Crystal  Space group  System  Functional  Remark  Result
monoclinic CaGe$_{2}$O$_{5}$  -  Au$_\text{Ge}$ center (4-fold site), 1/8 substitution  WC  -  calculated gap between the highest occupied and lowest unoccupied levels 0.197 eV
In2Al2AsSb3  P1  neutral As-on-Sb antisite (next to 3 Al and 1 In), 32-atom cell  GGA-PBEsol  -  calculated gap between the highest occupied and lowest unoccupied levels 0.148 eV
Ga$_{4}$N$_{2}$PAs  Pmm2  O$_\text{N}$ center, doped with 25% oxygen  GGA-PBEsol  -  calculated gap between the highest occupied and lowest unoccupied levels 0.000 eV
AgFeZr$_{2}$F$_{11}$  C2/m  Hf$_\text{Zr}$ center, 1/4 substitution  r²SCAN  doubtful  calculated gap between the highest occupied and lowest unoccupied levels 1.258 eV
ordered YSc$_{1.5}$Al$_{0.5}$N$_{3}$  Pm  -  optB86b-vdW  -  calculated gap between the highest occupied and lowest unoccupied levels 0.137 eV
ilmenite-type CuVO$_{3}$  R$\bar{3}$  Rh$_\text{Cu}$ center, 1/8 substitution  r²SCAN  -  calculated gap between the highest occupied and lowest unoccupied levels 0.000 eV
Ba$_{3}$SnO  Imma  S$_\text{O}$ center, 1/6 substitution  HSE  -  calculated gap between the highest occupied and lowest unoccupied levels 0.094 eV
TaNiGa  F-43m  neutral Ta-on-Ga antisite, 24-atom cell  HSE  -  calculated gap between the highest occupied and lowest unoccupied levels 0.104 eV; net spin magnetic moment per cell 2 Bohr magnetons; maximum local spin moment 0.670 Bohr magnetons
Mg$_{2}$TaN$_{3}$  C2/c  Si$_\text{N}$ center (next to 3 Mg and 2 Ta), 1/24 substitution  HSE  -  calculated gap between the highest occupied and lowest unoccupied levels 0.885 eV; net spin magnetic moment per cell 1 Bohr magnetons; maximum local spin moment 0.114 Bohr magnetons
ordered GaAs$_{0.75}$Sb$_{0.25}$  C222$_{1}$  Si$_\text{As}$ center (site 1 of 2), 1/12 substitution  GGA-PBEsol  -  calculated gap between the highest occupied and lowest unoccupied levels 0.000 eV
ZnWO$_{4}$  P2/c  Ru$_\text{W}$ center, 1/4 substitution  r2SCANh  -  calculated gap between the highest occupied and lowest unoccupied levels 1.329 eV; net spin magnetic moment per cell 2 Bohr magnetons; maximum local spin moment 1.014 Bohr magnetons
LaAuSb  P6$_{3}$/mmc  As$_\text{Sb}$ center, 1/12 substitution  HSE  -  calculated gap between the highest occupied and lowest unoccupied levels 0.000 eV